{"formula": "Mo diffusion along the coincidence interface of Rh(111) with O-terminated α-quartz SiO2(0001)", "case": "domain-matched at 13:4 surface unit cells, 13.9° twist, SiO2 carrying strains of -1.5% and -1.5%", "xc": "r2SCAN", "remark": "this method missed its lab check; an idealized interface", "migration barrier of the pair of substitutional Mo and a vacancy on Rh sites (along [-101]) [eV]": 2.57, "migration barrier of the pair of substitutional Mo and a vacancy on Rh sites (along [1-21]) [eV]": 2.57}